Calculated properties

formula & system & theory & remark & IR intensity per cell with the field normal to the surface [km/mol] \\
\hline
Si(110) slab with H atoms on the remaining surface sites & band of the bend of SiH bonded to three Si (4 modes per cell) at the reacting site before the step SiH3* → SiH* + H2(g) (at two bonded surface atoms (Ge-SiH3 and Ge-H)), 1.3 nm² cell & rev-vdW-DF2 & not checked against measurements & 1.8 \\
(101) surface of α-cristobalite SiO$_2$ with 4.9 NH$_2$ groups per nm² & band of the scissor of NH2 bonded to Si (the higher in wavenumber of 2 such; 4 modes per cell), 1.6 nm² cell & rev-vdW-DF2 & not checked against measurements; one of several forms of this termination & 98 \\